amorphous phase of In-Ga-Zn-O with 2:1:3 cation stoichiometry, Zn atom (bonded to 5 O at 1.94 to 2.43 Å), quenched, defect-free, sample ID 1
functional: r2SCAN with semicore states
remark: such values missed their lab check; a learned potential made the glass
⁶⁷Zn NMR quadrupolar coupling parameter C_Q: -19.1 MHz

amorphous phase of In-Ga-Zn-O with 4:2:3 cation stoichiometry, Zn atom (bonded to 4 O at 1.86 to 2.02 Å), quenched, defect-free, sample ID 2
functional: HSE06 on r2SCAN geometries
remark: such values missed their lab check; a learned potential made the glass
⁶⁷Zn NMR quadrupolar coupling parameter C_Q: -28.7 MHz